Simulation summary

Q: What does Hartree-Fock give for Ti2Cu2TlCsSe6 (No. 6) (remark: doubtful: it includes the strain energy of another functional's geometry)?
A: The energy of mixing from TlCuTiSe3 and CsCuTiSe3 in the P21/m structure is 0.333 meV/atom.